The reaction O-H* + Zr(NMe2)4 → O-Zr(NMe2)3* + HNMe2 (first ligand exchange) on (010)-oriented β-Ga₂O₃ with a hydroxylated surface, 5.8 terminal and 5.8 bridge-bonded OH per nm² (cell cross-section 1.37 nm² parallel to the surface) was studied in ωB97M-V//r2SCAN+rVV10 (remark: not checked against measurements), where its best-site reaction energy including product desorption, from separated reactants to separated products (best of the sites found) equals -2.63 eV.
Within ωB97M-V//ωB97X-D3(BJ), gaseous MoCl(NCMe) (name: (acetonitrile)chloromolybdenum) (remark: not checked against measurements; a ground state's spin is unsure) is found to have an ionization energy without geometry relaxation of 6.93 eV, an adiabatic ionisation energy of 6.67 eV and a vertical first electron affinity of 0.32 eV.
Within ωB97X-D3(BJ), gaseous TiCl4(OMe2) (name: tetrachloro(dimethyl ether)titanium) is found to have a ∠(Cl–Ti–O)_max of 177 °.
Within r2SCAN-D4/SMD//B3LYP-D4 with 12 explicit outer waters, the aqueous half-reaction [Ir(OH)2(H2O)4]²⁺ + H⁺ + e⁻ ⇌ [Ir(OH)(H2O)5]²⁺ (remark: the method's mean absolute error on like measurements is 0.30 V) is found to have a standard reduction potential vs. SHE of 0.66 V.
Substitutional P on the Si site in β-silicon nitride (charge -2, spin 1/2, about C1 symmetry, nucleus: Si with 4 N at 1.73 to 1.74 Å, 5.55 Å from the atom with the most spin) was studied in HSE06 (remark: this charge is never the stable one), where its net spin within the atom's Voronoi cell equals 0.001 electrons and its site-projected net spin of s character (PAW sphere) equals 0.001 electrons.
wurtzite GaN alloyed with Sc at 25% of the cation sites ((0001)-oriented film at +2% biaxial strain, single Ga₃₆Sc₁₂N₄₈ special quasirandom structure, monodomain) was studied in PBEsol (remark: the same calculation in r2SCAN+rVV10 missed its lab check), where its clamped-film piezoelectric coefficient d33,f along the film normal equals 9.65 pm/V.
the P42/mnm phase of SnO₂ in which tungsten substitutes for 2.08% of the tin atoms (5.7×10²⁰ dopants per cm³) (periodic dopants in charge state q = 0, undoped lattice parameters from r2SCAN, w/o SOC) was studied in r²SCAN (remark: not checked against measurements), where its proportion of the CBM wavefunction residing on W equals 2.4 % and its conduction-band-edge spin splitting ΔEc (minority − majority) equals -0.014 eV.
gaseous HfCl3(NHMe) (name: trichloro(methylamido)hafnium) was studied in B2GP-PLYP-D3(BJ)//ωB97X-D3(BJ) (remark: not checked against measurements), where its ionization energy without geometry relaxation equals 9.68 eV, its adiabatic ionisation energy equals 9.06 eV, its vertical first electron affinity equals -0.10 eV, its EA_adiab equals 0.56 eV and its E(neutral) − E(anion) at the anion's equilibrium geometry equals 1.96 eV.
a 5-layer stack of WSe2 in AbA CaC BcB CaC AcA stacking (sites labeled bottom to top, uppercase for anions and lowercase for cations) was studied in rev-vdW-DF2 with spin-orbit coupling (remark: not checked against measurements), where its VBM at K relative to the vacuum level above equals -5.032 eV, its layer 1 contribution to the VBM (layers counted from the bottom) equals 99 %, its layer 2 contribution to the VBM (layers counted from the bottom) equals 1 %, its layer 3 contribution to the VBM (layers counted from the bottom) equals 0.00 %, its layer 4 contribution to the VBM (layers counted from the bottom) equals 0.00 % and its layer 5 contribution to the VBM (layers counted from the bottom) equals 0.00 %.
The reaction [C4H9S]* + HfCl4 → Cl* + [C4H9S]HfCl3 at a full inhibitor layer of butanethiol (bound by BuSH + OH* → C4H9S* + H2O; 3.0 per nm²), less one molecule per cell, on hydroxylated ZrO₂(-111) in the monoclinic phase, with 4.5 bridging OH/nm² (lateral cell area 1.33 nm², under 10 Pa of gas) was studied in transition-state theory on r2SCAN+rVV10 (remark: not checked against measurements; from a constrained structure, not a true saddle; the products lie above the transition state; the top may be a constrained point on the way into the layer; with estimated vibrations), where its log₁₀ of the Arrhenius prefactor for the surface reaction starting from the adsorbed state, in s⁻¹, at 250 °C equals 13.1 and its log10 of the rate constant from the adsorbed state in s⁻¹ at 250 °C equals -3.4.
Within r²SCAN, wurtzite GaN alloyed with In at 16.7% of the cation sites ((0001) film, in-plane biaxial strain +2%, a single quasi-random Ga₄₀In₈N₄₈ configuration) (remark: the same calculation in r2SCAN+rVV10 missed its lab check) is found to have a high-frequency dielectric constant perpendicular to the c axis of 5.93 and an εzz^∞ (z ∥ c) of 5.95.
Within r²SCAN, zinc blende Al0.67Sc0.33N with La on 4.17% of the cation sites (stress-free, one quasi-random Al30Sc16La2N48 cell) (remark: not checked against measurements) is found to have an energy referenced to the wurtzite polymorph of 119.8 meV per formula unit.
Within r²SCAN, a single Si vacancy at the mixed Pd/Si-terminated Pd₂Si(11-21) surface (Fe₂P type) (terminating atoms displaced, lowest energy found at the periodicity of the truncated bulk) (remark: not checked against measurements; the vibrations may not be converged with the k-points; a lower path may exist; may depend on the cell's size; the crystal distorts easily, so it may depend on the cell; may be far off, as the crystal is nearly unstable; an unusually large prefactor, for which the harmonic approximation is untested) is found to have a harmonic TST attempt frequency for the [11-2] hop of 3800 THz.
a 5-layer stack of BN in Ab Bc Cb Bc Ab stacking (sites labeled bottom to top, uppercase for anions and lowercase for cations) was studied in rev-vdW-DF2 (remark: not checked against measurements), where its VBM relative to the vacuum level above equals -6.038 eV and its vacuum-aligned CBM (top-side vacuum reference) equals -1.970 eV.
Within binary-encounter-Bethe (BEB) theory on Hartree-Fock orbitals with an ωB97M-V threshold, gaseous CH (name: methylidyne) (remark: not checked against measurements) is found to have an electron impact energy at maximum σ_ion of 70 eV.
Within optB88-vdW//rev-vdW-DF2, the reaction MoH2Cp2* → MoH2(cyclo[CCHCHCHCH])(Cp)* + H* on Mo(110) precovered with 1.1 (Cp) per nm² (1.75 nm² of surface per periodic cell) (remark: the same calculation in rev-vdW-DF2 missed its lab check on clean surfaces' barriers; the clean surface's value is doubtful) is found to have a transition-state energy relative to that on the clean surface, both referenced to the gas phase of 0.28 eV.
gaseous Hf(SiMe3)Cl3 (name: trichloro(trimethylsilyl)hafnium) was studied in ωB97M-V//ωB97X-D3(BJ), where its Si 3p contribution to the orbital from which the electron is removed in vertical ionisation equals 37 %, its Hf 5d contribution to the orbital from which the electron is removed in vertical ionisation equals 25 %, its C 2p contribution to the orbital from which the electron is removed in vertical ionisation equals 11 %, its Hf 6s contribution to the orbital from which the electron is removed in vertical ionisation equals 9 %, its H 1s contribution to the orbital from which the electron is removed in vertical ionisation equals 7 % and its proportion of the orbital losing an electron on vertical ionization that is not described by the free atoms' occupied shells equals 6 %.
gas-phase negative ion formation via e⁻ + (CF₃)₂CHOH → CF₃CH(CF₂)OH + F⁻ (parent molecule: hexafluoroisopropanol) was studied in B2GP-PLYP-D3(BJ)//ωB97X-D3(BJ) (remark: not checked against measurements), where its thermochemical onset at 0 K equals 1.86 eV.
polar orthorhombic (Pca21) ZrO2 with N on 3.12% of the anion sites and F on 3.12% of the anion sites (relaxed lattice, Zr₃₂O₆₀N₂F₂ simulation cell) was studied in PBEsol (remark: not checked against measurements), where its a-axis lattice parameter equals 5.258 Å, its unit-cell dimension along the b axis equals 5.058 Å and its c-axis lattice parameter equals 5.086 Å.
The etch step CF4(g) → CF3 (on 1 O and 1 Sr) + F (on 4 Sr and 1 Ti) (CF4 breaking its C-F bond) on SrTiO₃(001) (tetragonal phase, SrO termination, no adsorbates) (simulation cell with a 1.21 nm² cross-section parallel to the surface) was studied in transition-state theory on r2SCAN+rVV10 (remark: not checked against measurements), where its log10 r (r in s⁻¹ per free site) from the gas phase at 1 Torr, 25 °C equals -18.4, its log10 r (r in s⁻¹ per free site) from the gas phase at 1 Torr, 250 °C equals -9.5, its log10 r (r in s⁻¹ per free site) from the gas phase at 1 Torr, 600 °C equals -4.5, its log10 k_ads→TS (s⁻¹) at 25 °C, adsorbed state as reactant equals -12.6, its log10 k_ads→TS (s⁻¹) at 250 °C, adsorbed state as reactant equals -2.0 and its log10 k_ads→TS (s⁻¹) at 600 °C, adsorbed state as reactant equals 3.7.
Within ωB97X-D3(BJ), gaseous AsEt2⁺ (singlet, cation of: diethylarsenic) is found to have a charge on the As atom from Hirshfeld population analysis (HPA) of 0.51 e, a least positive Hirshfeld charge on one ethyl ligand of 0.14 e and a most positive Hirshfeld charge on one ethyl ligand of 0.34 e.
The complex formed by a substitutional C dopant and a substitutional Pt dopant in silicon (C3v-symmetric defect, net charge 0) was studied in r²SCAN, where its mean C–Si distance over 3 neighbors of the defect C atom in a 64-site cell with one k-point equals 1.972 Å and its net integrated spin magnetization equals 0 Bohr magnetons.
Within optB88-vdW//rev-vdW-DF2, the elementary step SiCl₂CH₃* → SiClCH₃* + Cl* at the Ni/Si-terminated (111) surface of NiSi (remark: not checked against measurements) is found to have a reaction energy with each species adsorbed separately of -0.47 eV.
An In atom (with a share of the trapped electrons; neighbours O at 2.17, 2.22 and 2.27 Å; nearest metal Zn at 2.80 Å; 4.38 Å from the defect) at interstitial H (charge -1; as a hydroxyl; nearest metals Zn at 2.4 Å, Zn at 2.4 Å, Zn at 2.6 Å, Zn at 2.8 Å and Zn at 2.9 Å) in indium zinc oxide (amorphous, 1 In per 5 Zn) was studied in HSE06 ΔSCF on r2SCAN geometries (remark: not checked against measurements; a learned potential made the glass; it may ionize in a larger cell; metals trap two of the electrons, and in HSE06 such forms are almost never as stable as charge +1; includes a lasting rearrangement of the glass; without the cell's charged background, about 0.2 eV higher per unit of positive charge), where its In 3d BE shift vs. mean In BE of the defect-free film equals -0.46 eV.